We ran r2SCAN+rVV10 on Na3AuSe2 in R-3c and found that its net spin moment is 0.0 μ_B/atom. We ran r2SCAN on Li$_2$RhB (lithium rhodium boride) in P6$_3$/mmc and found that its net spin moment is 0.0 μ_B/atom. We ran r2SCAN on gamma-CuTi-type AgTi and found that its net spin moment is 0.0 μ_B/atom. When MgClF in P4/nmm is calculated with rev-vdW-DF2, the net spin moment is 0.0 μ_B/atom. When SrTiO$_3$ (strontium titanium oxide) in R$\bar{3}$ is calculated with r2SCAN+rVV10, the net spin moment is 0.0 μ_B/atom. We ran r2SCAN+rVV10 on ErYN$_2$ (erbium yttrium nitride) in R$\bar{3}$m (remark: 4f moments left out) and found that its net spin moment is 0.0 μ_B/atom. When intermetallic Ba$_3$Zn$_2$Ga$_4$ in P$\bar{6}$2m is calculated with r2SCAN, the net spin moment is 0.0 μ_B/atom. When BiClO$_2$Pb in Cmcm is calculated with r2SCAN+rVV10, the net spin moment is 0.0 μ_B/atom. We ran r2SCAN on WMn$_2$Co$_4$Si (tungsten manganese cobalt silicide) in P4/mmm and found that its net spin moment is 1.5 μ_B/atom. When Np$_3$Pd$_2$BiAs$_2$ (neptunium palladium bismuth arsenide) in R$\bar{3}$m is calculated with PBE, the net spin moment is 1.5 μ_B/atom. When CuNbCl6 in R3 is calculated with r2SCAN+rVV10, the net spin moment is 0.0 μ_B/atom. When Li$_4$PdO$_4$ (lithium palladium oxide) in Pc is calculated with r2SCAN, the net spin moment is 0.0 μ_B/atom. When BaPbI4 in R-3m is calculated with vdW-DF-cx, the net spin moment is 0.0 μ_B/atom. When Mg$_2$CoH$_5$ (magnesium cobalt hydride) in I4mm is calculated with r2SCAN+rVV10, the net spin moment is 0.0 μ_B/atom. When MgRuSi (magnesium ruthenium silicide) in P4/nmm is calculated with r2SCAN, the net spin moment is 0.0 μ_B/atom. When TiCrAs in P4/nmm is calculated with r2SCAN, the net spin moment is 0.0 μ_B/atom. We ran r2SCAN on Y$_2$Rh$_3$Ge$_5$ (yttrium rhodium germanide) in Ibam (remark: the magnetic order is undecided) and found that its net spin moment is 0.0 μ_B/atom. We ran r2SCAN on double perovskite Ba$_2$MnO$_6$W and found that its net spin moment is 0.0 μ_B/atom. When diamond-cubic Ge is calculated with PBE, the net spin moment is 0.0 μ_B/atom. We ran PBE on SrCO3 in Ama2 and found that its net spin moment is 0.0 μ_B/atom. We ran r2SCAN+rVV10 on Cs$_2$AgAuCl$_6$ (cesium silver gold chloride) in I4/mcm and found that its net spin moment is 0.0 μ_B/atom. We ran r2SCAN+D3 on H$_3$Mg$_2$O$_8$V$_2$ in P1 and found that its net spin moment is 0.1 μ_B/atom. When LuVB4 in Cmmm is calculated with r2SCAN, the net spin moment is 0.0 μ_B/atom. When NbReO$_6$ (niobium rhenium oxide) in P4 is calculated with r2SCAN+U, the net spin moment is 0.0 μ_B/atom.